{"compound": "gaseous Al(acac)I2", "system": "10 Pa in 100 Pa of N2, acac: acetylacetonate", "method": "unimolecular rate theory on ωB97M-V//PBE0-D3(BJ)", "remark": "this method missed its lab check on main-group rates; faster routes may be missing", "upper bound on the total one-step unimolecular decomposition rate constant, as log10(k/s⁻¹), at 100 °C": -27.9, "upper bound on the total one-step unimolecular decomposition rate constant, as log10(k/s⁻¹), at 200 °C": -18.0, "upper bound on the total one-step unimolecular decomposition rate constant, as log10(k/s⁻¹), at 300 °C": -12.4, "upper bound on the total one-step unimolecular decomposition rate constant, as log10(k/s⁻¹), at 400 °C": -8.4, "temperature for an upper-limit total one-step unimolecular decomposition rate of 0.01 s⁻¹ [°C]": 660}
{"compound": "gaseous IrF3", "system": "10 Pa in 100 Pa of N2", "method": "unimolecular rate theory on r2SCAN-D4//PBE0-D3(BJ)", "remark": "the same calculation in ωB97M-V missed its lab check on main-group rates", "upper bound on the total one-step unimolecular decomposition rate constant, as log10(k/s⁻¹), at 100 °C": -31.9, "upper bound on the total one-step unimolecular decomposition rate constant, as log10(k/s⁻¹), at 200 °C": -22.6, "upper bound on the total one-step unimolecular decomposition rate constant, as log10(k/s⁻¹), at 300 °C": -16.6, "upper bound on the total one-step unimolecular decomposition rate constant, as log10(k/s⁻¹), at 400 °C": -12.4}
{"compound": "gaseous cyclo[C(CHCH3)CHCHCHCH]", "system": "10 Pa in 100 Pa of N2", "method": "unimolecular rate theory on r2SCAN-D4//PBE0-D3(BJ)", "remark": "the same calculation in ωB97M-V missed its lab check on main-group rates; faster routes may be missing", "upper bound on the total one-step unimolecular decomposition rate constant, as log10(k/s⁻¹), at 100 °C": -27.3, "upper bound on the total one-step unimolecular decomposition rate constant, as log10(k/s⁻¹), at 200 °C": -18.0, "upper bound on the total one-step unimolecular decomposition rate constant, as log10(k/s⁻¹), at 300 °C": -11.9, "upper bound on the total one-step unimolecular decomposition rate constant, as log10(k/s⁻¹), at 400 °C": -7.7, "temperature for an upper-limit total one-step unimolecular decomposition rate of 0.01 s⁻¹ [°C]": 600}
{"compound": "gaseous SiBr4", "system": "10 Pa in 100 Pa of N2", "method": "unimolecular rate theory on CCSD(T)//PBE0-D3(BJ)", "remark": "the same calculation in ωB97M-V missed its lab check on main-group rates", "upper bound on the total one-step unimolecular decomposition rate constant, as log10(k/s⁻¹), at 100 °C": -34.0, "upper bound on the total one-step unimolecular decomposition rate constant, as log10(k/s⁻¹), at 200 °C": -23.6, "upper bound on the total one-step unimolecular decomposition rate constant, as log10(k/s⁻¹), at 300 °C": -17.0, "upper bound on the total one-step unimolecular decomposition rate constant, as log10(k/s⁻¹), at 400 °C": -12.4}